Computed values

Task: estimate the HSE06 on r2SCAN geometries result for a Ga atom (neighbours O at 1.80, 1.81 and 1.85 Å; nearest metal In at 2.99 Å; 2.04 Å from the defect) at an O vacancy (charge +1; the missing O was bonded to 3 In and 1 Ga; nearest metals In at 1.8 Å, Ga at 2.0 Å, In at 2.5 Å, In at 2.6 Å and Zn at 3.2 Å) in low-density amorphous InGaZnO$_{4}$ (5.53 g/cm³) (remark: a learned potential made the glass; this form is never the stable one in HSE06).
Answer: s-projected atomic spin population (PAW sphere) 0.033 electrons, atomic p spin population (PAW sphere) 0.061 electrons and d contribution to the atomic spin moment inside the PAW sphere 0.016 electrons

Q: What does r2SCAN give for a Zn atom (neighbours O at 1.93, 2.02, 2.03 and 2.32 Å; H at 1.82 Å; nearest metal Ga at 2.96 Å; 1.82 Å from the defect) at an O vacancy holding one H (charge 0; as H on metal; the missing O was bonded to 1 In, 1 Ga and 1 Zn; nearest metals Zn at 1.8 Å, Ga at 1.8 Å, In at 2.5 Å, Ga at 3.1 Å and Zn at 3.2 Å) in amorphous In-Ga-Zn oxide (In:Ga:Zn = 1:3:2) (remark: a learned potential made the glass; this form is never the stable one in HSE06)?
A: The s-projected atomic spin population (PAW sphere) is 0.007 electrons, the atomic p spin population (PAW sphere) is 0.007 electrons and the d contribution to the atomic spin moment inside the PAW sphere is 0.006 electrons.